DFT results

| Formula | Symmetry | Functional | Remark | ΔE_mix vs. P-6m2 Ba2Ag2AsSb and P-6m2 Sr2Ag2AsSb [meV per atom] |
|---|---|---|---|---|
| BaSrAg2AsSb | Imm2, no. 44 | BEEF-vdW | doubtful: it includes the strain energy of another functional's geometry | 6.228 |